DFT results

## underdense amorphous InGaZnO4 of density 4.75 g/cm³, Zn atom (bonded to 4 O at 1.85 to 2.05 Å), sample 8, generated by quenching, no defect introduced
r2SCAN with semicore states results
remark: such values missed their lab check; a learned potential made the glass
C_Q(⁶⁷Zn): 31.5 MHz